DFT results

At the r2SCAN meta-GGA level, a Zn atom (bonded to 4 O at 1.89 to 2.03 Å) in a-InGaZnO (In:Ga:Zn = 1:3:6) (pristine, quenched model 7) (remark: such values missed their lab check; a learned potential made the glass) shows an electric quadrupole interaction constant C_Q(⁶⁷Zn) of -19.0 MHz and an electric field gradient asymmetry parameter of 0.62.